Simulation summary

crystal & space group & case & functional & remark & result \\
\hline
zinc blende Si0.5Ge0.5 & #216 & copper atom occupying a silicon lattice site (CuSi), an ordered alloy, charge 0, spin 1/2, about Cs symmetry, nucleus: Si with 4 Ge at 2.40 Å, 6.07 Å from the atom with the most spin & DD-PBE0 on HSE06 geometries & not the lowest state that a search found; not HSE06's ground state; probably depends on the cell's size; a mean over unlike nuclei or directions; sensitive to the k-mesh; the isotropic part lacks core polarization & Fermi-contact hyperfine coupling a for silicon-29 -5.39 MHz; b(²⁹Si) (A∥ = a + 2b) -2.03 MHz \\
B-doped Si (Fd-3m, 2.3×10²⁰ cm⁻³, 0.463 at.% substitutional B) & - & periodically repeated neutral dopants, lattice constants fixed at the undoped r2SCAN values, no SOC & r²SCAN & not checked against measurements & doped-to-undoped band velocity ratio at the Fermi surface, corrected for supercell band folding 0.99; Bloch character of the unfolded band at the Fermi energy 99 %; B-projected weight of the band at E_F 0.9 %; host band weight on the substitution site before doping (at the Fermi surface) 0.5 % \\
the reaction NH2* + O* → NH* + OH* on Mo(111) & - & - & harmonic transition-state theory on rev-vdW-DF2 & this method missed its lab check on barriers & log10 of the forward rate constant in s⁻¹ at 200 °C, per site at unit coverages 5.8; log10 of the forward rate constant in s⁻¹ at 300 °C, per site at unit coverages 7.0; log10 of the forward rate constant in s⁻¹ at 400 °C, per site at unit coverages 7.8; log10 of the reverse rate constant in s⁻¹ at 300 °C, per site at unit coverages 9.6 \\
surface reaction Si2H6(ads) + Cl(ads) → SiH3SiH2(ads) + HCl(ads) on the Si-terminated (011) surface of MnP-type RhSi (lattice parameters b < a < c) & - & - & r2SCAN+rVV10//rev-vdW-DF2 & not checked against measurements; an adsorbate has partly split & reaction energy at infinite separation of the adsorbed species 0.28 eV \\